Calculated properties

Crystal & Symmetry & Functional & Result \\
\hline
MgCa4Te5 & Immm, orthorhombic & DFT (r2SCAN) & Debye temperature from elastic constants 258.2 K \\
Pb3Zn2S2Te3 & Cm & DFT (PBEsol) & Debye temperature from elastic constants 134.8 K; reciprocal of the direction-averaged inverse hole effective mass 0.527 m0 \\